| compound | space group | theory | electronic density of states near the Fermi level (within about 0.2 eV) [states/eV per atom] | Hill-averaged shear modulus G$_H$ [GPa] | Young's modulus (Voigt–Reuss–Hill average) [GPa] | elastic stiffness constant C$_{11}$ [GPa] | elastic stiffness constant C$_{12}$ [GPa] | elastic stiffness constant C$_{13}$ [GPa] |
|---|---|---|---|---|---|---|---|---|
| TaNbAu | P4/nmm | PBEsol | 0.707 | 54.17 | 149.4 | 263.7 | 182.4 | 164.8 |